{"compound": "originally bare (101̄0) face of wurtzite-type ZnO after uptake of 4.5 HCl molecules per square nanometer", "system": "reaction HCl(g) → HCl(surface, split or whole), 1.34 nm² slab cell", "method": "RPBE//r2SCAN+rVV10", "remark": "not checked against measurements", "mean energy change of the reaction on going from zero to this coverage [eV]": -1.66, "mean reaction energy between 3.0 nm⁻² and this coverage [eV]": -1.53}
{"compound": "initially bare Al(111), after adsorbing 3.6 S per nm²", "system": "reaction S(g) → S(surface), 0.83 nm² cell", "method": "r2SCAN+rVV10", "remark": "this method missed its lab check", "mean energy change of the reaction on going from zero to this coverage [eV]": -5.18}
{"compound": "Si(100)-p(2×2) + 1.7 HF/nm², adsorbed on the bare buckled-dimer surface", "system": "reaction HF(g) → HF(surface, split or whole), 1.18 nm² slab cell", "method": "RPA@PBEsol//r2SCAN+rVV10", "remark": "r2SCAN+rVV10 missed its lab check on metals", "mean energy change of the reaction on going from zero to this coverage [eV]": -2.93}
{"compound": "restructured clean β-Ga₂O₃(010) after O-to-F exchange of 10.2 O nm⁻² at 2 F per O removed", "system": "reaction O(surface) + 2 HF(g) → 2 F(surface) + H2O(g), 1.37 nm² slab cell", "method": "r2SCAN+rVV10", "remark": "not checked against measurements; a rebuilt layer, which a real surface needn't reach", "mean energy change of the reaction on going from zero to this coverage [eV]": -1.71, "mean reaction energy between 7.3 nm⁻² and this coverage [eV]": -0.94}
{"compound": "initially bare Cu(100), after adsorbing 15.8 N per nm²", "system": "reaction 1/2 N2(g) → N(surface), 1.01 nm² cell", "method": "r2SCAN+rVV10", "remark": "this method missed its lab check; a rebuilt layer, which a real surface needn't reach", "mean energy change of the reaction on going from zero to this coverage [eV]": 0.71, "mean reaction energy between 11.8 nm⁻² and this coverage [eV]": 1.13}
{"compound": "rearranged form of bare monoclinic HfO2(001), after replacing 5.7 O per nm² by S", "system": "reaction O(surface) + 1/2 S2(g) → S(surface) + 1/2 O2(g), 1.05 nm² slab cell", "method": "RPBE//r2SCAN+rVV10", "remark": "not checked against measurements; a rebuilt layer, which a real surface needn't reach", "mean energy change of the reaction on going from zero to this coverage [eV]": 1.70}
{"compound": "initially clean monoclinic ZrO₂(1̄11) with 3.0 O per nm² each replaced by 2 Cl", "system": "reaction O(surface) + Cl2(g) → 2 Cl(surface) + 1/2 O2(g), 1.33 nm² slab cell", "method": "HSE06//r2SCAN+rVV10", "remark": "not checked against measurements", "mean energy change of the reaction on going from zero to this coverage [eV]": -0.84}
{"compound": "initially bare AlN(101̄0) surface at HCl coverage of 2.2 nm⁻²", "system": "reaction HCl(g) → HCl(surface, split or whole), 0.93 nm² slab cell", "method": "RPBE//r2SCAN+rVV10", "remark": "not checked against measurements", "mean energy change of the reaction on going from zero to this coverage [eV]": -3.05, "mean reaction energy between 1.1 nm⁻² and this coverage [eV]": -3.23}
{"compound": "Ir(111) + 1.3 F/nm² (adsorbed on the bare surface)", "system": "reaction HF(g) → F(surface) + 1/2 H2(g), 0.76 nm² slab cell", "method": "r2SCAN+rVV10", "remark": "this method missed its lab check", "mean energy change of the reaction on going from zero to this coverage [eV]": 0.17}
{"compound": "initially bare β-Si3N4(10-10), after adsorbing 4.5 HF per nm²", "system": "reaction HF(g) → HF(surface, split or whole), 1.32 nm² cell", "method": "HSE06//r2SCAN+rVV10", "remark": "not checked against measurements; a rebuilt layer, which a real surface needn't reach", "mean energy change of the reaction on going from zero to this coverage [eV]": -4.53, "mean reaction energy between 3.0 nm⁻² and this coverage [eV]": -4.22}
{"compound": "initially bare α-MoO3(010), after replacing 1.5 O per nm² by 2 F each", "system": "reaction O(surface) + F2(g) → 2 F(surface) + 1/2 O2(g), 1.29 nm² cell", "method": "r2SCAN+rVV10", "remark": "not checked against measurements; the slab may be too thin", "mean energy change of the reaction on going from zero to this coverage [eV]": -3.46}
{"compound": "initially bare Ge(100), with buckled dimers (p(2×2)), after adsorbing 9.4 O per nm²", "system": "reaction H2O(g) → O(surface) + H2(g), 1.28 nm² cell", "method": "HSE06//r2SCAN+rVV10", "remark": "r2SCAN+rVV10 missed its lab check on metals; a rebuilt layer, which a real surface needn't reach", "mean energy change of the reaction on going from zero to this coverage [eV]": -0.02}
{"compound": "Ru(0001) + 4.0 S/nm² (adsorbed on the bare surface)", "system": "reaction 1/2 S2(g) → S(surface), 0.76 nm² slab cell", "method": "RPBE//r2SCAN+rVV10", "remark": "r2SCAN+rVV10 missed its lab check", "mean energy change of the reaction on going from zero to this coverage [eV]": -2.89, "mean reaction energy between 1.3 nm⁻² and this coverage [eV]": -2.88}
{"compound": "4H-SiC(0001), with one H on each top Si atom, after adsorbing 6.1 HCl per nm²", "system": "reaction HCl(g) → HCl(surface, split or whole), 0.98 nm² slab cell", "method": "rev-vdW-DF2//r2SCAN+rVV10", "remark": "r2SCAN+rVV10 missed its lab check on metals; a rebuilt layer, which a real surface needn't reach; on the hexagonally stacked one of this polytype's two terraces", "mean energy change of the reaction on going from zero to this coverage [eV]": -0.40, "mean reaction energy between 4.1 nm⁻² and this coverage [eV]": -0.15}
{"compound": "rearranged form of amorphous SiO2 with free OH, after adsorbing 2.8 HF per nm²", "system": "reaction HF(g) → HF(surface, split or whole), 1.45 nm² cell", "method": "rev-vdW-DF2//r2SCAN+rVV10", "remark": "not checked against measurements; a rebuilt layer, which a real surface needn't reach; its edge-sharing tetrahedra may be unusually reactive; one patch of a glass that a learned potential made", "mean energy change of the reaction on going from zero to this coverage [eV]": -1.57, "mean reaction energy between 1.4 nm⁻² and this coverage [eV]": -1.28}
{"compound": "Rh(111) + 16.1 H/nm² (adsorbed on the bare surface)", "system": "reaction 1/2 H2(g) → H(surface), 0.75 nm² slab cell", "method": "RPBE//r2SCAN+rVV10", "remark": "r2SCAN+rVV10 missed its lab check; r2SCAN+rVV10's magnetism here may be an artefact", "mean energy change of the reaction on going from zero to this coverage [eV]": -0.31, "mean reaction energy between 12.1 nm⁻² and this coverage [eV]": -0.25}
{"compound": "originally adsorbate-free amorphous Al₂O₃ following oxygen-to-chlorine exchange (0.9 O removed per nm², 2 Cl added per O removed)", "system": "reaction O(surface) + 2 HCl(g) → 2 Cl(surface) + H2O(g), 1.11 nm² slab cell", "method": "r2SCAN+rVV10", "remark": "not checked against measurements; a rebuilt layer, which a real surface needn't reach; one patch of a glass that a learned potential made", "mean energy change of the reaction on going from zero to this coverage [eV]": -2.23}
{"compound": "initially bare (110)-oriented rutile TiO₂ after replacement of 1.7 × 10¹⁴ O atoms/cm² with 2 F per atom removed", "system": "reaction O(surface) + F2(g) → 2 F(surface) + 1/2 O2(g), 1.15 nm² slab cell", "method": "rev-vdW-DF2//r2SCAN+rVV10", "remark": "not checked against measurements; a rebuilt layer, which a real surface needn't reach; sensitive to the slab's thickness", "mean energy change of the reaction on going from zero to this coverage [eV]": -4.74}
{"compound": "originally adsorbate-free amorphous InGaZnO₄ following oxygen-to-bromine exchange (0.9 O removed per nm², 2 Br added per O removed)", "system": "reaction O(surface) + 2 HBr(g) → 2 Br(surface) + H2O(g), 1.16 nm² slab cell", "method": "r2SCAN+rVV10", "remark": "not checked against measurements; one patch of a glass that a learned potential made", "mean energy change of the reaction on going from zero to this coverage [eV]": -3.45}
{"compound": "surface-hydroxylated hexagonal La₂O₃(0001) with a rearranged, OH-bearing structure, after replacement of 7.5 × 10¹⁴ OH/cm² with Cl", "system": "reaction OH(surface) + HCl(g) → Cl(surface) + H2O(g), 1.20 nm² slab cell", "method": "HSE06//r2SCAN+rVV10", "remark": "not checked against measurements; a rebuilt layer, which a real surface needn't reach", "mean energy change of the reaction on going from zero to this coverage [eV]": -0.73, "mean reaction energy between 5.0 nm⁻² and this coverage [eV]": -0.34}
{"compound": "initially bare cubic TaN(100), after adsorbing 15.6 Cl per nm²", "system": "reaction HCl(g) → Cl(surface) + 1/2 H2(g), 0.77 nm² cell", "method": "r2SCAN+rVV10", "remark": "not checked against measurements; a rebuilt layer, which a real surface needn't reach; r2SCAN+rVV10's magnetism here may be an artefact; the slab may be too thin; the starting surface has a lower form", "mean energy change of the reaction on going from zero to this coverage [eV]": -1.46}
{"compound": "Si₀.₅Ge₀.₅(100)-(2×1) with one H per dimer atom, at an adsorbed HCl amount of 3.3 nm⁻²", "system": "reaction HCl(g) → HCl(surface, split or whole), 1.23 nm² slab cell", "method": "r2SCAN+rVV10", "remark": "this method missed its lab check on metals; a rebuilt layer, which a real surface needn't reach; one random arrangement of the alloy", "mean energy change of the reaction on going from zero to this coverage [eV]": -0.86, "mean reaction energy between 2.4 nm⁻² and this coverage [eV]": -0.77}
{"compound": "initially bare GaAs(110), after adsorbing 3.0 Cl per nm²", "system": "reaction HCl(g) → Cl(surface) + 1/2 H2(g), 1.35 nm² cell", "method": "r2SCAN+rVV10", "remark": "this method missed its lab check on metals; a rebuilt layer, which a real surface needn't reach", "mean energy change of the reaction on going from zero to this coverage [eV]": -0.87}
{"compound": "slab of Mo(110) with preadsorbed O (0.50 ML, 2×1 pattern, threefold hollow positions) and 14.3 Cl atoms subsequently adsorbed per nm²", "system": "reaction HCl(g) → Cl(surface) + 1/2 H2(g), 1.12 nm² slab cell", "method": "RPBE//r2SCAN+rVV10", "remark": "r2SCAN+rVV10 missed its lab check; a rebuilt layer, which a real surface needn't reach", "mean energy change of the reaction on going from zero to this coverage [eV]": -0.21}